{"formula": "BaAg2AsS4", "sg": "I222", "xc": "r2SCAN+rVV10", "log moment slope with log volume": 0.45, "hydrostatic bulk modulus [GPa]": 42.1}
{"formula": "K2CuCr2O8·2H2O", "sg": "P-1", "xc": "r2SCAN+U", "volume [Å³ per atom]": 12.1}
{"formula": "YRhIrGe2", "sg": "I-4m2", "xc": "r²SCAN", "mean Bader basin volume (Y) [Å³]": 15.3, "mean Bader basin volume (Rh) [Å³]": 18.2, "mean Bader basin volume (Ir) [Å³]": 21.3, "mean Bader basin volume (Ge) [Å³]": 16.2}
{"formula": "Ru2MoSi", "sg": "P4/mmm", "xc": "r²SCAN", "electrons per atom (filled shells, Ru 4d)": 7.4, "band centre from the Fermi level (filled shells, Ru 4d) [eV]": -3.01, "electrons per atom (filled shells, Mo 4d)": 5.0, "band centre from the Fermi level (filled shells, Mo 4d) [eV]": -2.67, "electrons per atom (filled shells, Si 3p)": 2.6, "band centre from the Fermi level (filled shells, Si 3p) [eV]": -5.01}